Calculated properties

| crystal | theory | remark | result |
|---|---|---|---|
| Ba(110) on a CaO(110) substrate | r²SCAN+rVV10 | - | equilibrium interface separation d$_{eq}$ 2.28 angstrom |
| Fm-3m RbCl(100) on P21/c ZrO2(11-1) | r²SCAN+rVV10 with HSE06 band edges | - | valence band offset E$_v$(film) − E$_v$(substrate) -0.207 eV; conduction band offset E$_c$(film) − E$_c$(substrate) 0.884 eV |
| trigonal CaO$_2$H$_2$(0001)/hexagonal MoTe$_2$(0001) | r²SCAN+rVV10 | - | ideal work of separation 0.280 J/m²; shortest nearest-neighbour distance across the interface 3.06 angstrom; interfacial dipole energy -0.521 eV |
| tetragonal CdSnAs$_2$(110)/cubic PbSe(110) | r²SCAN+rVV10 | - | ideal work of separation 0.901 J/m²; shortest nearest-neighbour distance across the interface 2.64 angstrom; interfacial dipole energy 0.434 eV |
| tetragonal RuIn$_3$(001)/cubic SrO(100) interface, fit 2 | r²SCAN+rVV10 with HSE06 band edges | - | valence band offset E$_v$(film) − E$_v$(substrate) 2.52 eV; conduction band offset E$_c$(film) − E$_c$(substrate) -1.70 eV |
| rhombohedral YOF(0001) contacted by cubic ScAl$_3$(111) | r²SCAN+rVV10 with HSE06 band edges | this method failed a lab check: a barrier's change between two metals on one substrate | n-type barrier height 2.39 eV; p-type barrier height 4.27 eV |
| ZrSi on Ge(111) | r²SCAN | - | interfacial energy γ 0.262 J/m² |
| Fd-3m La2Zr2O7(110) on Pm-3m KMgF3(110) | r²SCAN+rVV10 | - | ideal work of separation 0.720 J/m²; shortest nearest-neighbour distance across the interface 2.04 angstrom; interfacial dipole energy -0.609 eV |
| P42/mnm SnO2(110) on I4/mmm Pr2O2Te(101) | r²SCAN+rVV10 | - | ideal work of separation 1.06 J/m²; shortest nearest-neighbour distance across the interface 2.41 angstrom; interfacial dipole energy 2.18 eV |
| tetragonal HfO$_2$(001)/orthorhombic Ag$_2$BaSnS$_4$(001) | r²SCAN+rVV10 | - | ideal work of separation 0.550 J/m²; shortest nearest-neighbour distance across the interface 2.31 angstrom; interfacial dipole energy 0.340 eV |
| huttonite (O$_4$SiTh) | r²SCAN | - | bulk modulus B 164 GPa |
| fcc Au(111)/tetragonal RbAgO(101) | r²SCAN+rVV10 | this method failed a lab check: work of separation | ideal work of separation 0.772 J/m² |